Calculated properties

Compound, Symmetry, Functional, a-axis lattice constant [Å], b [Å], Lattice parameter c [Å], ρ [g/cm^3], avg. NN distance rNN [Å], d_min(Cu–first shell) [Å], expt.
CuZr, Cmcm, r²SCAN, 3.237, 10.46, 4.114, 7.382, 2.639, 2.529, CuZr (amorphous): density 7.3 g/cm³ (melt-spun metallic glass ribbon)